Computed values

Compound; Symmetry; Method; Directionally averaged hole effective mass (harmonic mean) [m_e]
GeBi2S2Te2; R3m; rVV10; 1.174